Computed values

A (100)-oriented surface of Hg5 In2 S8 [I-4m2] was studied in r²SCAN+rVV10, where its surface energy per unit area equals 0.45 J/m².